Simulation summary

As measured, ZnS (F-43m) has a Young's modulus of 73.8 GPa (multispectral grade, hot isostatically pressed). As measured, ZnS (sphalerite, F-43m) has a shear modulus of 31.5 GPa (298 K, isotropic average). 4H-ZnS [P63mc] was studied in PET-OMAD-S (machine-learned potential), where its shear modulus (VRH average) equals 34.27 GPa, its Young's modulus (Voigt–Reuss–Hill average) equals 89.37 GPa, its C11 equals 124.5 GPa, its C12 equals 58.50 GPa, its C13 equals 43.62 GPa and its C33 equals 143.4 GPa. Within PET-OMat-S (machine-learned potential), ordered W₀.₅Mo₀.₅N [Pmm2, no. 25] is found to have a shear modulus (VRH average) of 133.5 GPa, a Young's modulus (Voigt–Reuss–Hill average) of 355.7 GPa, an isotropic Poisson ratio (VRH) of 0.332, a longitudinal sound velocity v_l (polycrystalline) of 6.532 km s⁻¹, a transverse elastic wave velocity in the polycrystal of 3.275 km s⁻¹ and a Θ_D (elastic) of 503.2 K. MoNi [Pm3̄m, no. 221] was studied in EAM (force field) (remark: doubtful: the cell is unstable against strain in DFT), where its shear modulus (VRH average) equals 83.98 GPa, its Young's modulus (Voigt–Reuss–Hill average) equals 218.9 GPa, its C11 equals 268.4 GPa, its C12 equals 144.2 GPa, its C44 equals 102.8 GPa and its isotropic Poisson ratio (VRH) equals 0.303. Within DFT-PBEsol, ordered Ta₀.₅Nb₀.₅N [P6̄m2, no. 187] is found to have a shear modulus (VRH average) of 242.9 GPa, a Young's modulus (Voigt–Reuss–Hill average) of 591.9 GPa, a C11 of 638.9 GPa, a C12 of 218.1 GPa, a C13 of 153.4 GPa and a C33 of 833.8 GPa. In experiments on SrO (Fm-3m), the shear modulus is 58.72 GPa (rock salt, single crystal, 300 K, Hill average from single-crystal constants, ultrasonic pulse), the Young's modulus is 143 GPa (cubic, polycrystal, 293 K), the C11 is 160.1 GPa (cubic, single crystal, 300 K), the C12 is 43.5 GPa (rock salt, single crystal), the C44 is 56 GPa and the Poisson's ratio is 0.21 (cubic, 293 K, polycrystal average from single-crystal data). rock-salt strontium oxide was studied in DFT-PBEsol, where its shear modulus (VRH average) equals 59.95 GPa, its Young's modulus (Voigt–Reuss–Hill average) equals 148.3 GPa, its C11 equals 185.5 GPa, its C12 equals 48.13 GPa, its C44 equals 54.74 GPa and its isotropic Poisson ratio (VRH) equals 0.237. Within DFT-PBEsol, LiC [Immm, no. 71] is found to have a shear modulus (VRH average) of 29.76 GPa, a Young's modulus (Voigt–Reuss–Hill average) of 72.90 GPa, an isotropic Poisson ratio (VRH) of 0.225, a longitudinal sound velocity v_l (polycrystalline) of 7.788 km s⁻¹ and a transverse elastic wave velocity in the polycrystal of 4.639 km s⁻¹. Within PET-OMAD-S (machine-learned potential), Cd₃CaO₄ [Pm3̄m, no. 221] is found to have a shear modulus (VRH average) of 57.33 GPa, a Young's modulus (Voigt–Reuss–Hill average) of 149.9 GPa, a maximum zone-centre vibrational frequency of the computational cell of 393.2 1/cm, an alloy formation enthalpy from the Fm3̄m parent compounds CdO and CaO of -11.37 meV atom⁻¹, an isotropic Poisson ratio (VRH) of 0.307 and a longitudinal sound velocity v_l (polycrystalline) of 5.426 km s⁻¹. Within PET-OMAD-S (machine-learned potential), Heusler AlCu₂Ti (under 16 GPa) is found to have a shear modulus (VRH average) of 69.51 GPa, a Young's modulus (Voigt–Reuss–Hill average) of 187.3 GPa, a C11 of 239.6 GPa, a C12 of 187.6 GPa, a C44 of 130.9 GPa and an isotropic Poisson ratio (VRH) of 0.348. Experiment gives Sn (I41/amd) a shear modulus of 21 GPa and a Young's modulus of 55 GPa (298 K). Within PET-OMAD-S (machine-learned potential), hexagonal diamond Sn [P63/mmc] is found to have a shear modulus (VRH average) of 16.67 GPa, a Young's modulus (Voigt–Reuss–Hill average) of 43.99 GPa, a C11 of 63.16 GPa, a C12 of 30.56 GPa, a C13 of 26.99 GPa and a C33 of 70.21 GPa. Within DFT-PBEsol, ordered CdSe₀.₂₅S₀.₇₅ [Cm, no. 8] is found to have a shear modulus (VRH average) of 16.43 GPa, a Young's modulus (Voigt–Reuss–Hill average) of 45.10 GPa, a maximum zone-centre vibrational frequency of the computational cell of 288.4 1/cm, an alloy formation enthalpy from the P63mc parent compounds CdSe and CdS of 5.143 meV atom⁻¹, an isotropic Poisson ratio (VRH) of 0.372 and a longitudinal sound velocity v_l (polycrystalline) of 3.996 km s⁻¹. Within DFT-PBEsol, sodium yttrium sulfide (NaYS₂) [R3̄m, no. 166] is found to have a shear modulus (VRH average) of 31.84 GPa, a Young's modulus (Voigt–Reuss–Hill average) of 78.43 GPa, a C11 of 111.1 GPa, a C12 of 29.08 GPa, a C13 of 25.25 GPa and a C33 of 69.01 GPa. Al₂RhIr [P4/mmm, no. 123] was studied in PET-OMAD-S (machine-learned potential), where its shear modulus (VRH average) equals 107.3 GPa, its Young's modulus (Voigt–Reuss–Hill average) equals 275.1 GPa, its maximum zone-centre vibrational frequency of the computational cell equals 346.5 1/cm, its alloy formation enthalpy from the Pm3̄m parent compounds IrAl and RhAl equals -4.184 meV atom⁻¹, its isotropic Poisson ratio (VRH) equals 0.281 and its longitudinal sound velocity v_l (polycrystalline) equals 5.675 km s⁻¹.